α-quartz SiO2 (P3121), (0001) surface, 7.4 Å film
functional: DFT (PBEsol)
ionization energy: 8.45 eV
experimental value: SiO2 (amorphous): ionisation energy = 9.4 eV